Computed values

* tetragonal (P42/nmc) HfO<sub>2</sub> with Zr on 50% of the cation sites, the dopants occupying adjacent cation planes in turn, normal to the b axis of the polar phase, fully relaxed Hf<sub>16</sub>Zr<sub>16</sub>O<sub>64</sub> supercell: r²SCAN+rVV10 shortest edge of the pseudocubic cell 5.064 Å, middle edge of the pseudocubic cell 5.064 Å, longest edge of the pseudocubic cell 5.188 Å
* Ruddlesden-Popper Sr2TiO4 with 2 K for Sr and 2 Ta for Ti in 4 formula units, lowest arrangement found, stress-free, space group P4mm, the ideal Ruddlesden-Popper cell's axes a ≤ b: PBEsol on r²SCAN+rVV10 geometries (remark: not checked against measurements) mean Born effective charge of O along a -2.86 e, mean Born effective charge of O along b -2.86 e, mean Born effective charge of O along c -2.49 e
* amorphous InGaZnO4 with 6.9 OH per nm², reaction O-H* + HfCl4 → O-HfCl3* + HCl at a full inhibitor layer of (dimethylamino)trimethylsilane (bound by SiMe3(NMe2) + H* → SiC3H9* + C2H7N; 3.4 per nm²), less one molecule per cell,, 1.16 nm² cell: rev-vdW-DF2//r²SCAN+rVV10 (remark: not checked against measurements; from a constrained structure, not a true saddle; one patch of a glass that a learned potential made; the slab has a lower form; the top may be a constrained point on the way into the layer) transition-state energy (relative to the separated reactants) -0.05 eV, shift of the transition-state energy by the inhibitor (inhibited less uninhibited surface, each at its best site) 1.39 eV
* fluorite CoSi<sub>2</sub> Σ11 (113)[1-10] STGB containing B substituted for Si, solute coverage 1.07 atoms/nm²: PBEsol + Landauer transport (remark: the same calculation in r2SCAN missed its lab check on pure metals' clean boundaries; may not be converged) specific resistance added to the clean boundary's -0.15 fΩ m², specific resistance 1.72 fΩ m², mean electron reflection probability 58.2 %, Landauer conductance per area 0.3386 ×10¹⁵ S/m²
* monoclinic Ga<sub>2</sub>O<sub>3</sub>, Ag substitutional on Ga (Ag<sub>Ga</sub>), Ga site in a shell of 6 O, mean radius 2.00 Å, charge states +2 and +1 with net moments of 0 μB and 1 μB respectively: hybrid DFT (HSE06) (remark: the host also self-traps holes; such energies were too low in their lab check) vertical photoionization energy (hole release from charge +2) 1.33 eV
* transition state for SiCl(CH<sub>3</sub>)<sub>3</sub> + SiH(NH<sub>2</sub>)<sub>3</sub> → SiH(CH<sub>3</sub>)<sub>3</sub> + SiCl(NH<sub>2</sub>)<sub>3</sub> in the gas phase, singlet path; second reactant: a molecular model of a hydride on nitride; surface modeled: silicon nitride: ωB97X-D3(BJ) Si-Cl distance (forming bond) 2.75 Å, Si-Cl Mayer bond order (forming bond) 0.27
* the reaction TiCpCl3* + AlI2* → TiCpCl2* + AlClI2* on Al-terminated γ-TiAl(110): harmonic transition-state theory on r²SCAN+rVV10//rev-vdW-DF2 (remark: the same calculation in rev-vdW-DF2 missed its lab check on barriers; the energy of spin polarization is rev-vdW-DF2's; the saddle is only one stage's, and another may be higher; DFT didn't follow the whole path; the slab's lower magnetic state isn't used; further bonds break past the saddle) log10 of the forward rate constant in s⁻¹ (200 °C, per site at unit coverages) 9.7, log10 of the forward rate constant in s⁻¹ (300 °C, per site at unit coverages) 10.2, log10 of the forward rate constant in s⁻¹ (400 °C, per site at unit coverages) 10.5, log10 of the backward rate constant in s⁻¹ (300 °C, per site at unit coverages) 2.4
* HfO<sub>2</sub> in the amorphous state, reaction Hf-O + NH3 → Hf-NH2 + H-O of one molecule with one Hf-O bond, lowest identified by screening such bonds: r²SCAN+rVV10 (remark: this method missed its lab check on reaction energies; a learned potential made the glass; the search is unsure in glasses with a metal; the attacked bond doesn't fully break) reaction energy (from the free gas and the empty glass, negative if favourable) -0.46 eV